First-principles data

C (Fd-3m), in biaxial tension in (111), equal strains in the plane, free along its normal; RPBE; average in-plane true stress at 12% biaxial strain: 80.5 GPa; average in-plane true stress at 14% biaxial strain: 85.1 GPa; average in-plane true stress at 16% biaxial strain: 88.0 GPa; average in-plane true stress at 18% biaxial strain: 89.5 GPa; average in-plane true stress at 20% biaxial strain: 89.9 GPa; average in-plane true stress at 22% biaxial strain: 89.2 GPa
Si3N4 (P63/m), β-Si3N4-type structure, in biaxial tension in (0001), equal strains in the plane, free along its normal; r2SCAN meta-GGA; average in-plane true stress at 0.8% biaxial strain: 4.66 GPa; average in-plane true stress at 2% biaxial strain: 11.3 GPa; average in-plane true stress at 4% biaxial strain: 21.4 GPa; average in-plane true stress at 6% biaxial strain: 29.9 GPa; average in-plane true stress at 8% biaxial strain: 36.8 GPa; average in-plane true stress at 10% biaxial strain: 41.9 GPa
Rh (Fm-3m, #225), in biaxial tension in (100), equal strains in the plane, free along its normal; RPBE; average in-plane true stress at 0.8% biaxial strain: 3.15 GPa; average in-plane true stress at 2% biaxial strain: 7.35 GPa; average in-plane true stress at 4% biaxial strain: 13.0 GPa; average in-plane true stress at 6% biaxial strain: 17.1 GPa
Al (Fm-3m, #225), in biaxial tension in (110), equal strains in the plane, free along its normal; RPBE; average in-plane true stress at 0.8% biaxial strain: 0.94 GPa; average in-plane true stress at 2% biaxial strain: 2.25 GPa; average in-plane true stress at 4% biaxial strain: 4.24 GPa; average in-plane true stress at 6% biaxial strain: 5.90 GPa; average in-plane true stress at 8% biaxial strain: 7.29 GPa; average in-plane true stress at 10% biaxial strain: 8.38 GPa
NiSi (Pnma, #62), MnP-type structure, axes b < a < c, in biaxial tension in (100), equal strains in the plane, free along its normal; DFT (PBEsol) (remark: not well converged with the k-mesh, so an early peak may not be real); average in-plane true stress at 7.2% biaxial strain: 13.3 GPa; average in-plane true stress at 7.4% biaxial strain: 13.3 GPa; average in-plane true stress at 7.7% biaxial strain: 13.0 GPa; average in-plane true stress at 8% biaxial strain: 12.3 GPa
SiO2 (P3_121, #152), α-quartz structure, in biaxial tension in (0001), equal strains in the plane, free along its normal; r2SCAN meta-GGA; average in-plane true stress at 6.2% biaxial strain: 4.95 GPa; average in-plane true stress at 6.5% biaxial strain: 5.32 GPa; average in-plane true stress at 7% biaxial strain: 6.01 GPa; average in-plane true stress at 8% biaxial strain: 7.48 GPa; average in-plane true stress at 10% biaxial strain: 10.4 GPa; average in-plane true stress at 12% biaxial strain: 13.3 GPa
InP (F-43m, #216), in biaxial tension in (100), equal strains in the plane, free along its normal; r2SCAN meta-GGA; average in-plane true stress at 23% biaxial strain: 11.1 GPa; average in-plane true stress at 24% biaxial strain: 1.67 GPa
LiNbO3 (R3c, #161), LiNbO3-type structure, in biaxial tension in (10-10), equal strains in the plane, free along its normal; r2SCAN meta-GGA; average in-plane true stress at 6.9% biaxial strain: 10.2 GPa; average in-plane true stress at 8% biaxial strain: 10.1 GPa; average in-plane true stress at 10% biaxial strain: 9.01 GPa
Ga2O3 (C2/m, #12), β-gallia-type structure, axes b < c < a, β = 104°, in biaxial tension in (001), equal strains in the plane, free along its normal; DFT (PBEsol) (remark: past the first instability in r2SCAN); average in-plane true stress at 12% biaxial strain: 23.9 GPa
CoSi2 (Fm-3m), fluorite-type structure, in biaxial tension in (100), equal strains in the plane, free along its normal; r2SCAN meta-GGA; average in-plane true stress at 0.8% biaxial strain: 1.84 GPa; average in-plane true stress at 2% biaxial strain: 4.69 GPa; average in-plane true stress at 4% biaxial strain: 9.43 GPa; average in-plane true stress at 6% biaxial strain: 13.9 GPa; average in-plane true stress at 8% biaxial strain: 18.0 GPa; average in-plane true stress at 10% biaxial strain: 21.6 GPa
Ru (P6_3/mmc, #194), in biaxial tension in (10-10), equal strains in the plane, free along its normal; RPBE; average in-plane true stress at 0.8% biaxial strain: 4.84 GPa; average in-plane true stress at 2% biaxial strain: 11.4 GPa; average in-plane true stress at 4% biaxial strain: 20.6 GPa
Ta (Im-3m), in biaxial tension in (100), equal strains in the plane, free along its normal; RPBE; average in-plane true stress at 15% biaxial strain: 21.6 GPa; average in-plane true stress at 15.5% biaxial strain: 21.2 GPa; average in-plane true stress at 16% biaxial strain: 18.0 GPa
AlN (P63mc), wurtzite structure, in biaxial tension in (11-20), equal strains in the plane, free along its normal; DFT (PBEsol); average in-plane true stress at 0.8% biaxial strain: 3.18 GPa; average in-plane true stress at 2% biaxial strain: 7.91 GPa; average in-plane true stress at 4% biaxial strain: 15.5 GPa; average in-plane true stress at 6% biaxial strain: 22.3 GPa; average in-plane true stress at 8% biaxial strain: 28.1 GPa; average in-plane true stress at 10% biaxial strain: 33.0 GPa
TaN (P-6m2), WC-type structure, in biaxial tension in (0001), equal strains in the plane, free along its normal; RPBE; average in-plane true stress at 0.8% biaxial strain: 5.84 GPa; average in-plane true stress at 2% biaxial strain: 13.9 GPa; average in-plane true stress at 4% biaxial strain: 25.5 GPa; average in-plane true stress at 6% biaxial strain: 35.1 GPa; average in-plane true stress at 8% biaxial strain: 42.8 GPa; average in-plane true stress at 10% biaxial strain: 48.9 GPa
Mo (Im-3m, #229), in biaxial tension in (111), equal strains in the plane, free along its normal; RPBE (remark: past the first instability in r2SCAN); average in-plane true stress at 18% biaxial strain: 35.6 GPa; average in-plane true stress at 20% biaxial strain: 35.6 GPa; average in-plane true stress at 22% biaxial strain: 35.4 GPa; average in-plane true stress at 24% biaxial strain: 34.8 GPa
Ir (Fm-3m, #225), in biaxial tension in (100), equal strains in the plane, free along its normal; RPBE (remark: past the first instability in r2SCAN); average in-plane true stress at 14% biaxial strain: 19.9 GPa
Ge (Fd-3m, #227), in biaxial tension in (110), equal strains in the plane, free along its normal; r2SCAN meta-GGA; average in-plane true stress at 0.8% biaxial strain: 1.31 GPa; average in-plane true stress at 2% biaxial strain: 3.16 GPa; average in-plane true stress at 4% biaxial strain: 5.74 GPa; average in-plane true stress at 6% biaxial strain: 7.86 GPa; average in-plane true stress at 8% biaxial strain: 9.52 GPa; average in-plane true stress at 10% biaxial strain: 10.7 GPa
GaAs (F-43m, #216), in biaxial tension in (111), equal strains in the plane, free along its normal; DFT (PBEsol); average in-plane true stress at 12% biaxial strain: 10.9 GPa; average in-plane true stress at 14% biaxial strain: 11.6 GPa; average in-plane true stress at 16% biaxial strain: 12.0 GPa; average in-plane true stress at 18% biaxial strain: 12.3 GPa; average in-plane true stress at 20% biaxial strain: 12.3 GPa; average in-plane true stress at 22% biaxial strain: 12.3 GPa
Si (Fd-3m, #227), in biaxial tension in (111), equal strains in the plane, free along its normal; DFT (PBEsol); average in-plane true stress at 12% biaxial strain: 15.9 GPa; average in-plane true stress at 14% biaxial strain: 16.9 GPa; average in-plane true stress at 16% biaxial strain: 17.5 GPa; average in-plane true stress at 18% biaxial strain: 17.8 GPa; average in-plane true stress at 20% biaxial strain: 17.9 GPa; average in-plane true stress at 22% biaxial strain: 17.8 GPa
GaN (P6_3mc, #186), wurtzite structure, in biaxial tension in (10-10), equal strains in the plane, free along its normal; r2SCAN meta-GGA; average in-plane true stress at 0.8% biaxial strain: 3.13 GPa; average in-plane true stress at 2% biaxial strain: 7.67 GPa; average in-plane true stress at 4% biaxial strain: 14.4 GPa; average in-plane true stress at 6% biaxial strain: 20.3 GPa; average in-plane true stress at 8% biaxial strain: 25.1 GPa; average in-plane true stress at 10% biaxial strain: 28.8 GPa
TiN (Fm-3m, #225), in biaxial tension in (100), equal strains in the plane, free along its normal; RPBE (remark: past the first instability in r2SCAN); average in-plane true stress at 18% biaxial strain: 34.0 GPa; average in-plane true stress at 20% biaxial strain: 33.1 GPa
W (Im-3m, #229), in biaxial tension in (111), equal strains in the plane, free along its normal; DFT (PBEsol) (remark: past the first instability in r2SCAN); average in-plane true stress at 12% biaxial strain: 45.9 GPa; average in-plane true stress at 14% biaxial strain: 49.0 GPa; average in-plane true stress at 16% biaxial strain: 51.0 GPa; average in-plane true stress at 18% biaxial strain: 52.1 GPa; average in-plane true stress at 20% biaxial strain: 52.3 GPa; average in-plane true stress at 22% biaxial strain: 51.8 GPa
WSi2 (I4/mmm, #139), C11b structure, in biaxial tension in (100), equal strains in the plane, free along its normal; r2SCAN meta-GGA; average in-plane true stress at 0.8% biaxial strain: 4.40 GPa; average in-plane true stress at 2% biaxial strain: 10.4 GPa; average in-plane true stress at 4% biaxial strain: 18.7 GPa; average in-plane true stress at 6% biaxial strain: 25.0 GPa; average in-plane true stress at 8% biaxial strain: 29.4 GPa
MoSi2 (I4/mmm, #139), C11b structure, in biaxial tension in (100), equal strains in the plane, free along its normal; r2SCAN meta-GGA (remark: past the first instability in r2SCAN); average in-plane true stress at 10% biaxial strain: 30.8 GPa; average in-plane true stress at 12% biaxial strain: 31.8 GPa; average in-plane true stress at 13% biaxial strain: 31.6 GPa; average in-plane true stress at 13.5% biaxial strain: 31.5 GPa; average in-plane true stress at 14% biaxial strain: 30.5 GPa
NiAl (Pm-3m, #221), in biaxial tension in (100), equal strains in the plane, free along its normal; DFT (PBEsol); average in-plane true stress at 0.8% biaxial strain: 1.48 GPa; average in-plane true stress at 2% biaxial strain: 3.82 GPa; average in-plane true stress at 4% biaxial strain: 7.70 GPa; average in-plane true stress at 6% biaxial strain: 11.4 GPa
RuAl (Pm-3m), in biaxial tension in (110), equal strains in the plane, free along its normal; RPBE (remark: past the first instability in r2SCAN); average in-plane true stress at 8% biaxial strain: 19.2 GPa; average in-plane true stress at 10% biaxial strain: 20.7 GPa; average in-plane true stress at 11.1% biaxial strain: 20.9 GPa; average in-plane true stress at 12% biaxial strain: 20.8 GPa; average in-plane true stress at 13% biaxial strain: 20.2 GPa; average in-plane true stress at 14% biaxial strain: 19.0 GPa
Cu (Fm-3m, #225), in biaxial tension in (110), equal strains in the plane, free along its normal; DFT (PBEsol); average in-plane true stress at 0.8% biaxial strain: 2.27 GPa; average in-plane true stress at 2% biaxial strain: 5.50 GPa; average in-plane true stress at 4% biaxial strain: 10.3 GPa; average in-plane true stress at 6% biaxial strain: 14.5 GPa
Al2O3 (R-3c, #167), corundum-type structure, in biaxial tension in (0001), equal strains in the plane, free along its normal; DFT (PBEsol); average in-plane true stress at 0.8% biaxial strain: 4.39 GPa; average in-plane true stress at 2% biaxial strain: 10.5 GPa; average in-plane true stress at 4% biaxial strain: 19.7 GPa; average in-plane true stress at 6% biaxial strain: 27.6 GPa; average in-plane true stress at 8% biaxial strain: 34.3 GPa; average in-plane true stress at 10% biaxial strain: 39.9 GPa